Computed values

Compound, System, Functional, Remark, Result
"bare, unpassivated (-111) surface of the monoclinic polymorph of ZrO2", "surface O atom (bonded to 2 Zr, and to B of the adsorbate; level with the adsorbate-free surface's top heavy atom) beside intact adsorbed BF3, adsorbed at an areal density of 0.75/nm²", r2SCAN ΔSCF on r2SCAN+rVV10 geometries, "its lab check passed, but had no case like this", "O 1s core-level binding energy (CLBE, from the surface's pre-adsorption vacuum level, aligned to one measured peak) 535.85 eV; O 1s core-level shift with respect to the substrate line 0.70 eV; initial-state part of BE(O 1s) − BE(substrate O 1s) -0.31 eV; relaxation contribution to the O 1s chemical shift with respect to the substrate peak 1.01 eV"
α-cristobalite SiO2(101) with surface Si-H at 4.9 per square nanometre, "surface O atom (bonded to 2 Si, and to Al of the adsorbate; 0.1 Å above the adsorbate-free surface's top heavy atom) beside intact adsorbed AlCl3, adsorbed at an areal density of 0.61/nm²", r2SCAN ΔSCF on r2SCAN+rVV10 geometries, "its lab check passed, but had no case like this", "O 1s core-level binding energy (CLBE, from the surface's pre-adsorption vacuum level, aligned to one measured peak) 539.02 eV; O 1s core-level shift with respect to the substrate line 1.29 eV; initial-state part of BE(O 1s) − BE(substrate O 1s) 1.57 eV; relaxation contribution to the O 1s chemical shift with respect to the substrate peak -0.28 eV"
clean bixbyite In2O3(111) surface, "surface O atom (bonded to 3 In, and to Hf of the adsorbate; 0.2 Å below the adsorbate-free surface's top heavy atom) beside intact adsorbed HfCp(NMe2)3, adsorbed at an areal density of 0.56/nm²", HSE06 ΔSCF on r2SCAN+rVV10 geometries, "its lab check passed, but had no case like this; at best metastable, as a reacted form is lower", "O 1s core-level binding energy (CLBE, from the surface's pre-adsorption vacuum level, aligned to one measured peak) 535.07 eV; O 1s core-level shift with respect to the substrate line 0.17 eV"
hydroxylated monoclinic HfO2(001) surface (7.6 bridging OH/nm²), "O atom (bonded to C, and to Hf of the surface) of intact adsorbed acetic acid, adsorbed at an areal density of 0.95/nm²", r2SCAN ΔSCF on r2SCAN+rVV10 geometries, "its lab check passed, but had no case like this; at best metastable, as a reacted form is lower", "O 1s core-level binding energy (CLBE, from the surface's pre-adsorption vacuum level, aligned to one measured peak) 537.86 eV; O 1s core-level shift with respect to the substrate line 2.56 eV; initial-state part of BE(O 1s) − BE(substrate O 1s) 1.26 eV; relaxation contribution to the O 1s chemical shift with respect to the substrate peak 1.30 eV"
"Mo(110), with half a layer of O in threefold hollows (2×1)", "surface O atom (bonded to 3 Mo, and to Hf of the adsorbate; 0.2 Å above the adsorbate-free surface's top heavy atom; one of 2 alike) beside reacted Hf(NEt2)4 (split into C12H30HfN3 (on O) and C4H10N (on Mo)), coverage 0.55 per nm²", r2SCAN ΔSCF on r2SCAN+rVV10 geometries, "its lab check passed, but had no case like this; other products may be lower", BE(O 1s) relative to the Fermi edge with single-line experimental calibration 530.38 eV
adsorbate-free Cu(111), "O atom (bonded to C and Al, and to Cu of the surface) of intact adsorbed AlMe2(OiPr), adsorbed at an areal density of 0.67/nm²", PBEsol ΔSCF on r2SCAN+rVV10 geometries, "its lab check passed, but had no case like this", BE(O 1s) relative to the Fermi edge with single-line experimental calibration 530.97 eV
monoclinic HfO2(010) between TiN(001) electrodes, added O atom (bonded to 2 Hf at 1.93 to 1.97 Å with an angle of 111°; 4.1 Å into the monoclinic HfO2(010) from the electrode's outer plane) at interstitial O (4.1 Å into the monoclinic HfO2(010) from the electrode's outer plane) in a stack, PBEsol ΔSCF on r2SCAN geometries, "atoms' shifts narrowly missed their lab check; one small model of the interface; the stack has a lower, rebuilt form; includes a wider rearrangement of the stack; atoms move off their sites; the oxide's binding energies are probably too high", "O 1s CEBE (zero at EF, scale calibrated to one measured line) 530.07 eV"
adsorbate-free Al(111), "O atom (in CO; bonded to C; one of 2 alike) of the adsorbed product of the step W(CO)5* → W(CO)4* + CO* (earlier: W(CO)6 dissociates at its bond to CO), adsorbed at an areal density of 0.91/nm²", PBEsol ΔSCF on r2SCAN+rVV10 geometries, "its lab check passed, but had no case like this; the product may have lower forms", BE(O 1s) relative to the Fermi edge with single-line experimental calibration 532.57 eV
bare (110) face of RuAl, "O atom (bonded to C; O-C 1.18 Å; one of 2 alike) of intact adsorbed dicobalt hexacarbonyl tert-butylacetylene, adsorbed at an areal density of 1.00/nm²", r2SCAN ΔSCF on r2SCAN+rVV10 geometries, "its lab check passed, but had no case like this; partly dissociated, with a bond stretched by over 18%; at best metastable, as a reacted form is lower", BE(O 1s) relative to the Fermi edge with single-line experimental calibration 530.74 eV
Si(111):Cl with a single Cl on every topmost Si atom, "O atom (bonded to 2 Si of the surface) of reacted H2O2 (split into H2O (with no bond to the surface) and O (on Si)), adsorbed at an areal density of 0.87/nm²", r2SCAN ΔSCF on r2SCAN+rVV10 geometries, other products may be lower, "O 1s core-level binding energy (CLBE, from the surface's pre-adsorption vacuum level, aligned to one measured peak) 536.76 eV"
amorphous Al2O3 with 7.2 OH per nm², "surface O atom (bonded to 2 Al; 4.9 Å below the adsorbate-free surface's top heavy atom) beside reacted Mo(NtBu)2(NMe2)2 (turned into C12H31MoN4 (with H from the slab, on O)), coverage 0.45 per nm²", PBEsol ΔSCF on r2SCAN+rVV10 geometries, "its lab check passed, but had no case like this; one small patch, and a learned potential made the glass; the surface is metastable, as it has a lower form; other products may be lower", "O 1s core-level binding energy (CLBE, from the surface's pre-adsorption vacuum level, aligned to one measured peak) 534.67 eV; O 1s core-level shift with respect to the substrate line -1.37 eV"
clean wz-ZnO(10-10) surface, "surface O atom (bonded to 3 Zn, and to Si of the adsorbate; 0.2 Å above the adsorbate-free surface's top heavy atom) beside reacted SiMe3Cl (split into C3H9Si (on O) and Cl (on Zn)), adsorbed at an areal density of 0.75/nm²", HSE06 ΔSCF on r2SCAN+rVV10 geometries, "its lab check passed, but had no case like this; other products may be lower", "O 1s core-level binding energy (CLBE, from the surface's pre-adsorption vacuum level, aligned to one measured peak) 536.56 eV; O 1s core-level shift with respect to the substrate line 1.19 eV"